DFT results

According to r2SCAN+rVV10, Ga3Bi5 (P21/m, No. 11) has a formation energy from the elements of 0.06 eV atom⁻¹. At the r2SCAN meta-GGA level, Gd2Mg2O5 (Cmcm, No. 63) shows a maximum local moment m_max of 6.84 Bohr magnetons, a magnetization of 0.00 T and an energy advantage of parallel spin alignment over the best alternative arrangement of -2 meV per magnetic atom. At the r2SCAN+rVV10 level, Cd2AsSe4F (P1) shows a mean atomic volume of 26.4 Å3/atom. According to r2SCAN+U+rVV10, Zn2MnSnO6 (P2221) has a density ρ of 5.92 g/cm3 and a ΔE vs. competing phases of 58 meV per atom. At the HSE06 hybrid DFT level, Mg5Be7As8 (C2/m) shows a theoretical min. direct gap of 1.74 eV. At the r2SCAN meta-GGA level, Li4Ga3AlGe4 (P63mc) shows a theoretical band gap of 0.00 eV. According to r2SCAN meta-GGA, K3ZrSeBrF4 (I4mm, No. 107) has a modulus of rigidity (G) of 10 GPa and an E-modulus of 26 GPa. According to LAK, trisodium phosphide (Pmmn, No. 59) has a net magnetic moment μ of 0.00 Bohr magnetons per atom.